crystal & symmetry & case & theory & remark & result \\
\hline
ordered MoS1.5Se0.5 & Pmc2_1 & sheet, thickness of 3 layers & r2SCAN+D3(BJ) & doubtful & electron affinity 5.22 eV \\
VHfNbC3(11-20) surface & P3m1 & 9.4 Å slab & r2SCAN & - & work function 3.61 eV \\
Na2ZnPH & P21/m & (100) surface, 17.9 Å film & r2SCAN+rVV10 & - & ionization energy 2.26 eV \\
Ni3Cu2Al3 & P-1 & - & PBEsol & - & bulk modulus 165 GPa \\
Ba2CuGe3 & Fmmm & neutral missing Ba atom (VBa) (next to 2 Cu and 10 Ge), 24-site supercell, all Δμ = 0 relative to the elemental phases & PET-MAD-S 1.6 (machine-learned potential) & - & defect formation energy 3.34 eV \\
NbSe5 & Cmcm & - & rVV10 & without LO-TO splitting & top optical phonon 299 cm-1 \\
Rb2ZrCl4Br2 & I4/m & - & PBEsol & doubtful & hole mass (harmonic mean over directions) 1.871 m_e \\
InSeF & C2/m & - & HSE06+D3 & - & lattice constant a 12.57 Å; lattice constant b 3.877 Å; lattice constant c 5.910 Å; density 5.327 g/cm³; mean distance to the nearest neighbour 2.279 Å; β of the conventional cell 112.8 ° \\
Mg2RhAu(110) surface & P4/mmm & 13.7 Å slab & HISS+SOC & - & computed band gap 0.00 eV \\
Mg3Pd4Sb & R-3m & neutral missing Mg atom (VMg) (14-fold site), 32-site supercell, all Δμ = 0 relative to the elemental phases & rVV10 & doubtful: it includes the strain energy of another functional's geometry & defect formation energy 1.67 eV \\
WRu2Ga & P4/mmm & (110) surface, 8.4 Å film & WC & doubtful: it includes the strain energy of another functional's geometry & surface energy 2.43 J/m2 \\
Ca3LaY3Te8 & R-3m & neutral Te-on-Ca antisite defect (TeCa), 30-site supercell, all Δμ = 0 relative to the elemental phases & PET-OMAD-S (machine-learned potential) & doubtful: the cell, or its vacuum, may be too small for this result & defect formation energy 2.63 eV \\